polar orthorhombic (Pca21) Hf0.5Zr0.5O2 with La on 6.25% of the cation sites and P on 6.25% of the cation sites, stress-free, one quasi-random Hf14Zr14La2P2O64 cell by HSE06 on r²SCAN+rVV10 geometries (remark: not checked against measurements; the polar phase is strongly distorted; a more distorted form of the stress-free polar phase is lower) => calculated band gap (counting any defect levels) 5.31 eV